According to PBEsol ΔSCF on r2SCAN+rVV10 geometries, a Cl atom (in Cl3Hf; bonded to Hf; one of 3 alike) of the adsorbed product of the step O-H* + HfCl4 → O-HfCl3* + HCl on (OH + H)/Si(100)-(2×1) (one pair per dimer, all OH on one side of the row) (coverage 0.85 per nm²) (remark: its lab check passed, but had no case like this; the product may have lower forms) has a Cl 2p3/2 core-electron binding energy (CEBE) from the adsorbate-free substrate's vacuum level on a scale anchored to one measured line of 203.60 eV.

According to r2SCAN, a (111)-oriented FCC Al surface with one O atom adsorbed at the same site in every primitive surface cell (primitive surface cell) (remark: not checked against measurements; the layer's order was imposed; the layer has no moiré or disorder to scatter from) has an interband reflection probability of electrons of 0.05.

At the r2SCAN+SOC level, MgZn2-type LuRe2 (r2SCAN structure) shows a ballistic-limit conductance per cross-sectional area, current crossing the (0001) plane of 0.515 ×10¹⁵ S/m², a ballistic-limit conductance per cross-sectional area, current crossing the (10-10) plane of 0.477 ×10¹⁵ S/m², a ballistic-limit conductance per cross-sectional area, current crossing the (11-20) plane of 0.489 ×10¹⁵ S/m² and a ballistic-limit conductance per cross-sectional area, current crossing the (10-11) plane of 0.514 ×10¹⁵ S/m².

According to transition-state theory on HSE06-D3(BJ)//r2SCAN+rVV10, the reaction O-H* + Ru(EtCp)2 → O-Ru(EtCp)* + EtCpH (Ru(EtCp)2 = bis(ethylcyclopentadienyl)ruthenium) at a full inhibitor layer of (dimethylamino)trimethylsilane (bound by SiMe3(NMe2) + H* → SiC3H9* + C2H7N; 2.8 per nm²), less one molecule per cell, on amorphous SiO2 with 4.1 OH per nm² (1.45 nm² cell, gas at 10 Pa) (remark: not checked against measurements; one patch of a glass that a learned potential made; the slab has a lower form; with estimated vibrations) has a log10 of the net rate per site in s⁻¹ at 150 °C, for this reaction in the absence of competing ones of -28.0, a log10 of the net rate per site in s⁻¹ at 250 °C, for this reaction in the absence of competing ones of -23.3 and a log10 of the net rate per site in s⁻¹ at 350 °C, for this reaction in the absence of competing ones of -20.1.

At the HSE06-D3(BJ) on r2SCAN+rVV10 geometries level, a bilayer of H-WSTe (Te-W-S from the bottom) on MoSe2 in AbA BcB stacking (sites lettered from the bottom, anions in capitals, strained to a common lattice) (remark: not checked against measurements) shows a potential step (top vacuum minus bottom vacuum) of -1430.8 mV.

According to ωB97M-V//ωB97X-D3(BJ), the gas-phase reaction Si(CH3)3(N(CH3)2) + Si(OH)2(OSiH3)2 → Si(CH3)3(OSi(OH)(OSiH3)2) + HN(CH3)2 (second reactant: a molecular model of a geminal silanol; surface modeled: silica) (remark: not checked against measurements) has a ΔrH(298 K) of -74.1 kJ/mol, a ΔG of reaction at 100 °C and 1 bar of -69.4 kJ/mol, a ΔG of reaction at 200 °C and 1 bar of -67.2 kJ/mol, a ΔG of reaction at 300 °C and 1 bar of -64.8 kJ/mol and a ΔG of reaction at 400 °C and 1 bar of -62.3 kJ/mol.

At the ωB97M-V//r2SCAN+rVV10 level, the reaction Zn(py)* + pyridine(g) → Zn(py)2* (py = pyridine) at a top Zn atom (originally bonded to 5 F) on (110) facet of ZnF2 (1.65 nm² cell) (remark: not checked against measurements; a state may be metastable) shows a reaction energy of ligand uptake of -0.68 eV.

According to HISS, F on O's site in amorphous In-Ga-Zn oxide (In:Ga:Zn = 4:1:1) (at an O site originally bonded to In at 2.12 Å, In at 2.15 Å, In at 2.17 Å, In at 2.20 Å, Fermi level at the conduction band minimum, against ½F2 and ½O2) (remark: a learned potential made the glass; not checked against measurements; one site in one model; includes a lasting rearrangement of the glass) has a ΔEf (charge -1) of 0.94 eV.

At the rev-vdW-DF2//r2SCAN+rVV10 level, dicarbonyl(methylcyclopentadienyl)(nitrosyl)molybdenum adsorbed on a full inhibitor layer of butanethiol (bound by BuSH → C4H9S* + ½ H2; 5.9 per nm²), less one molecule per cell, on bare Mo(110) (1.54 nm² cell) (remark: not checked against measurements; it binds more strongly between the inhibitors) shows an adsorption energy for molecular (undissociated) adsorption, negative if favourable of -0.36 eV.

At the LC-ωPBE-D3(BJ)/SMD//B3LYP-D4 with no outer waters level, the complexation of aqueous [MoOF3(OH)(H2O)] by HF to form [MoOF4(H2O)] with loss of H2O (remark: not checked against measurements, and ωB97M-V/SMD's mean absolute error on binding constants is 8.1 log units) shows a log K at 25 °C of 1.7.

At the r2SCAN level, an O vacancy near the interfaces of HfO2 over SiO2 on Si(110) (1.6 Å into the amorphous SiO2 from interface 2, the first interface of SiO2 with HfO2, at a site bonded to 2 Si) (remark: one site in one model; a metastable level in HSE06; not converged with the cell's size; the same calculation in HSE06 missed its lab check) shows a +2/+1 trap level above the silicon valence band edge of 0.16 eV.

At the B2GP-PLYP-D3(BJ)//ωB97X-D3(BJ) level, gas-phase negative ion formation via e⁻ + CoBr(CO)3 → Co(CO)3 + Br⁻ (remark: not checked against measurements; a ground state's spin is unsure; spin-contaminated) shows a thermodynamic energy threshold E_thr at 0 K of 0.01 eV.

According to HSE06 on r2SCAN geometries, an In atom (neighbours O at 2.10, 2.15, 2.20 and 2.32 Å; nearest metal Zn at 3.15 Å; 2.25 Å from the defect) with the most spin in its sphere at an O vacancy holding one H (charge 0; as H on metal; the missing O was bonded to 1 In, 1 Ga and 1 Zn; nearest metals Zn at 2.1 Å, Ga at 2.2 Å, In at 2.3 Å, Zn at 2.8 Å and In at 3.0 Å) in amorphous InGaZnO4 of low density (5.24 g/cm³) (remark: not checked against measurements; a learned potential made the glass; this method's Ga and In couplings were 30 to 70% too small in two measured radicals; the isotropic part lacks core polarization; this form is never the stable one in HSE06) has an isotropic hyperfine constant A_iso of ¹¹⁵In of 6957 MHz, a smallest-magnitude principal value of the ¹¹⁵In hyperfine tensor of 6867 MHz, a ¹¹⁵In A-tensor principal value (middle by absolute value) of 6877 MHz and a ¹¹⁵In HFCC (largest-magnitude principal component) of 7126 MHz.

According to r2SCAN, monoclinic Hf0.5Zr0.5O2, space group P21/c, with Ga on 3.12% and Ta on 3.12% of cation sites (stress-free, one quasi-random Hf15Zr15GaTaO64 cell) (remark: not checked against measurements) has a mean high-frequency relative permittivity of 4.72.

At the HSE06 on r2SCAN geometries level, a Ga atom (bonded to 4 O; 3.85 Å from the defect) at interstitial H (charge -1; as H on metal; nearest metals Ga at 1.6 Å, Ga at 2.2 Å, Ga at 3.0 Å, Zn at 3.1 Å and Zn at 3.3 Å) in amorphous Ga-Zn oxide (Ga:Zn = 1:1) (remark: such values missed their lab check; a learned potential made the glass; usually not the lowest form at this charge) shows a NQCC C_Q for Ga-71 of -7.5 MHz.

According to r2SCAN+rVV10+SOC, Pd adatom on a freestanding 2H-MoSe2 monolayer (remark: such values missed their lab check) has an acceptor ionization energy (0/−) of 2.17 eV, a (0/−) level's depth below the conduction band minimum of -0.71 eV and a CTL (0/-1) w.r.t. vacuum of -3.31 eV.

According to r2SCAN, a Zn atom (bonded to 4 O; 3.34 Å from the defect) at an O vacancy (charge +2; the missing O was bonded to 1 In, 2 Ga and 1 Zn; nearest metals Ga at 2.1 Å, Ga at 2.2 Å, In at 2.7 Å, Ga at 3.0 Å and Zn at 3.1 Å) in amorphous In-Ga-Zn oxide (In:Ga:Zn = 2:1:1) (remark: not checked against measurements; a learned potential made the glass; includes a lasting rearrangement of the glass; without the cell's charged background, about 0.2 eV higher per unit of positive charge; with the core hole its sign may differ) has an initial-state ΔBE(Zn 1s) vs. the Zn mean in the defect-free film of -0.39 eV and an initial-state zinc 1s core-electron binding energy minus that of the same atom without the defect of 0.07 eV.

At the ωB97M-V//ωB97X-D3(BJ) level, the gas-phase dissociation SiHMeCl → SiHMe + Cl (remark: not checked against measurements) shows a bond dissociation energy at 0 K of 3.66 eV.

At the r2SCAN ΔSCF on r2SCAN+rVV10 geometries level, a surface Ir atom (bonded to 9 Ir, and to P of the adsorbate; 0.1 Å above the adsorbate-free surface's top heavy atom) beside reacted PH3 (split into PH2 (on Ir) and H (on Ir)) on pristine Ir(111) (coverage 0.98 per nm²) (remark: its lab check passed, but had no case like this; other products may be lower) shows an Ir 4f7/2 BE (vs. EF, one-point calibration to experiment) of 60.64 eV, an Ir 4f7/2 binding energy shift relative to the substrate peak of -0.17 eV, an Ir 4f7/2 CLS in the initial-state approximation, relative to the substrate peak of -0.34 eV and a final-state contribution to the Ir 4f7/2 core-level shift relative to the substrate peak of 0.17 eV.

At the B2GP-PLYP-D3(BJ)//ωB97X-D3(BJ) level, the gas-phase dissociative ionization e⁻ + Sb(vinyl)Cl2 → Sb(vinyl)Cl + Cl⁺ + 2 e⁻ (remark: not checked against measurements) shows a thermodynamic energy threshold E_thr at 0 K of 16.22 eV.

At the rev-vdW-DF2 level, a single Cl impurity on a subsurface Ni site 3.4 Å deep in ferromagnetic Ni(100) (remark: this method missed its lab check on pure metals) shows a substitution energy with Cl referenced to HCl(g) − ½ H2(g) and Ni to ferromagnetic bulk Ni of 2.81 eV and a segregation energy relative to the equivalent site 5.2 Å below the surface (negative if this site is favored) of 0.00 eV.

According to PBEsol, Ti_Hf in a stack of (001)-oriented m-HfO2 between (111)-oriented TiN electrodes (2.8 Å from the electrode's outer plane at interface 1, at a site bonded to 6 O, 6.3×10¹³ per cm²) (remark: one site in one model; the oxide holds a little charge at the Fermi level; only its sign was checked against measurements) has a Δφbn (positive if EWF rises) of 0.07 eV.

According to r2SCAN, fluorine interstitial at the 30° Shockley partial in germanium in #227 (Burgers vector 1/6⟨112⟩, line along ⟨110⟩, glide plane (111), core structure: glide set, with its core atoms paired along the line, one defect per 16.1 Å of line) (remark: this method missed its lab check in Si) has an Eb to the dislocation (q = -1, Eb > 0 attractive) of 0.76 eV.

At the r2SCAN+rVV10 level, MeOH adsorbed on bare Rh(111) (coverage 1.01 per nm², intact) shows a surface distortion energy of 0.03 eV, an energy cost of distorting the adsorbate from its free geometry to its adsorbed geometry of 0.02 eV, an interaction energy between the distorted adsorbate and distorted surface of -0.87 eV, a non-local van der Waals contribution to the adsorption energy of -0.25 eV, a zero-point energy change upon adsorption (ΔZPE) of 0.04 eV and a highest harmonic ν̃ of the adsorbate of 3676 cm-1.